Formula  Symmetry  Theory  Result
MgMoNi₁₄  P4/mmm, #123  r²SCAN  saturation magnetization 0.45 T; degree of spin polarisation at the Fermi energy -77 %
Ni₈Zn₂In  C2/m, #12  r²SCAN  formation energy -0.07 eV per atom
Zr6RuIn  R-3  r²SCAN  density of electronic states at εF 1.04 per eV per atom
LaAg₄Sn  F4̄3m, #216  r²SCAN  ε′(633 nm) -13; imaginary part of the dielectric function at 633 nm 31
TlUBr₆  Cc, #9  r2SCAN+rVV10  electron occupation of the 4p subshell per bromine atom 5.2; band center ε_4p − E_VBM of occupied Br states -1.71 eV
CaCu₂Ga₅  Immm, #71  r²SCAN  interband ε2 at 0.5 eV 42; interband ε2 at 0.75 eV 44; interband ε2 at 1 eV 40; interband ε2 at 1.25 eV 37; interband ε2 at 1.5 eV 45; interband ε2 at 2 eV 39
Pt₂Ga₂Al  P3̄m1, #164  r²SCAN  electron occupation of the 5d subshell per platinum atom 9.0; mean energy of the filled platinum 5d states measured from the Fermi level -4.29 eV; electron occupation of the 4s subshell per gallium atom 1.0; mean energy of the filled gallium 4s states measured from the Fermi level -7.50 eV; electron occupation of the 4p subshell per gallium atom 2.1; mean energy of the filled gallium 4p states measured from the Fermi level -4.35 eV
Sr₂Mg₅Zn₁₂  R3̄m, #166  r²SCAN  average volume per atom 18.7 Å3/atom